| Compound | Space group | Case | Method | Remark | Result | lab value |
|---|---|---|---|---|---|---|
| TiNb7 | P4/mmm | - | DFT (r2SCAN) | - | density ρ 8.115 g/cm³; nearest-neighbor distance averaged over all atoms 2.847 Å; a-axis lattice constant 4.655 Å; c-axis lattice parameter 6.593 Å; mean distance d_avg of the 8 nearest atoms from the Nb site 2.851 Å | - |
| CsKUBr6 | F-43m | +1.5% biaxial strain in the (111) plane, other dimensions held | DFT (r2SCAN) | doubtful | spin polarisation in the vicinity of the Fermi level 100 % | - |
| Mg2Pb4I11Br | Pm | - | DFT-LDA | doubtful: it includes the strain energy of another functional's geometry | formation energy -1.1 eV per atom | - |
| Zn2Sb2O7 | C2/m | - | hybrid DFT (HSE06) | - | calculated smallest direct gap 3.616 eV | - |
| TiCuAgF8 | P3m1 | at 8 GPa | DFT (r2SCAN) | - | relative change in volume ΔV/V_0 -6.923 % | - |
| CuAg3Zn2Si2S8 | P1 | -2% uniaxial strain along [010] | DFT (r2SCAN) | - | cell volume per atom 20 Å^3/atom | - |
| TlInCdGeS4 | I222 | - | DFT (PBEsol) | without LO-TO splitting | highest phonon wavenumber at q = 0 (without LO–TO splitting) 369 cm^-1 | - |
| Cr3Cu7 | C2/m | - | DFT (PBEsol) | not the ground state | calculated VBM–CBM gap 0.0 eV | - |
| Nb2Cu3 | P4/nmm | - | DFT (PBEsol) | - | density ρ 8.986 g/cm³; nearest-neighbor distance averaged over all atoms 2.582 Å; a-axis lattice constant 2.724 Å; c-axis lattice parameter 18.75 Å; mean distance d_avg of the 12 nearest atoms from the Nb site 2.783 Å | - |
| Bi2AsSe2 | C2/m | - | r2SCAN+D3(BJ) | - | shortest bond length from Bi to its first coordination sphere 2.676 Å; longest center-to-vertex distance in the Bi coordination polyhedron 3.054 Å | - |
| Sr2CaRhS6 | P21/c | - | PET-OMat-S (machine-learned potential) | without LO-TO splitting | highest phonon wavenumber at q = 0 (without LO–TO splitting) 436 cm^-1 | - |
| Na3Eu3Sb2Bi | P-62m | - | PET-OMat-S (machine-learned potential) | - | cell volume per atom 31 Å^3/atom | - |
| Mg2Pt4B | Cmmm | -2% biaxial strain in the (001) plane | DFT (PBEsol) | - | DOS within ~0.2 eV of E_F 0.297 states/eV per atom; E_strain 14.65 meV/atom; mean in-plane stress (negative in compression) -8.289 GPa | - |
| Ba2SnTe3 | C2/c | -1.5% biaxial strain in the (001) plane | B1WC | - | calculated VBM–CBM gap 2.4 eV | - |
| In7P5As2 | I-4m2 | +1.5% biaxial strain in the (100) plane | DFT (r2SCAN) | - | c-axis lattice parameter 42.32 Å; density ρ 4.862 g/cm³; nearest-neighbor distance averaged over all atoms 2.586 Å; shortest bond length from P to its first coordination sphere 2.574 Å; longest center-to-vertex distance in the P coordination polyhedron 2.594 Å; (100) out-of-plane strain -0.951 % | - |
| Ti3MoIr4 | R-3m | - | MACE-MPA-0 (machine-learned potential) | - | cell volume per atom 15 Å^3/atom | - |
| LuRu | Pm-3m | - | PET-OMat-S (machine-learned potential) | - | bulk modulus B_0 123 GPa | - |
| PtO | F-43m | - | DFT (r2SCAN) | - | density ρ 11.99 g/cm³; nearest-neighbor distance averaged over all atoms 2.117 Å; a-axis lattice constant 4.890 Å; shortest distance between platinum and a neighbouring atom 2.117 Å | PtO (tetragonal, P42/mmc): density = 14.1 g/cm³ (298 K) |
| SrRuTeO6 | P312 | -0.75% biaxial strain in the (0001) plane | mTASK | - | total magnetic moment per atom 0.2 μ_B/atom | - |
| N3Cl | Cmc21 | at 4 GPa | vdW-DF | - | calculated smallest direct gap 1.648 eV | - |
| HgGeS | C2/m | on the lattice of HgGeSe | AM05 | - | calculated VBM–CBM gap 0.4 eV | - |
| Co3N | P6322 | -0.5% biaxial strain in the (11-20) plane | DFT (PBEsol) | - | (11-20) out-of-plane strain 0.503 % | - |
| Mg3Zr4Al | P4/mmm | - | DFT (r2SCAN) | - | DOS within ~0.2 eV of E_F 0.657 states/eV per atom; Voigt–Reuss–Hill shear modulus 29.79 GPa; Hill-averaged Young's modulus 79.65 GPa; elastic stiffness coefficient c11 90.67 GPa; elastic stiffness coefficient c12 76.82 GPa; elastic stiffness coefficient c13 75.78 GPa | - |
| YAgSe2 | C2/m | +3% biaxial strain in the (100) plane | DFT (PBEsol) | - | directional harmonic mean hole mass ⟨1/m_h*⟩⁻¹ 0.391 m_0; E_strain 10.61 meV/atom; mean in-plane stress (negative in compression) 2.328 GPa | - |
| TaNb3C4 | Pm-3m | - | TPSS | - | calculated VBM–CBM gap 0.0 eV | - |
| YB2 | P6/mmm | on the lattice of NpB2 | DFT (PBEsol) | - | elastic stiffness coefficient c33 393.4 GPa; elastic stiffness coefficient c44 194.4 GPa; ν_H 0.232; longitudinal wave speed c_L in a polycrystal 8.789 km/s; polycrystalline shear wave velocity 5.189 km/s; Debye temperature from elastic constants 783.7 K | - |
| La2Fe17 | R-3m | - | MACE-MPA-0 (machine-learned potential) | - | cell volume per atom 14 Å^3/atom | - |
| Na2HgSnCl6 | R3 | - | GW (G0W0 from HSE06) | - | calculated VBM–CBM gap 3.5 eV | - |
| GdGaO3 | Pm-3m | - | DFT (PBEsol) | - | maximum spin magnetic moment on a single atom 6.779 μB; median of the optical transition energies 7.274 eV | - |
| Rb2KHg3Bi2 | R-3m | - | SOGGA | - | formation energy -0.1 eV per atom | - |
| NbRuIr2 | P4/mmm | - | DFT-LDA | doubtful: it includes the strain energy of another functional's geometry | formation energy -0.5 eV per atom | - |
| La2Ir4GaPb3 | P-4m2 | - | DFT (r2SCAN) | - | cell volume per atom 22 Å^3/atom | - |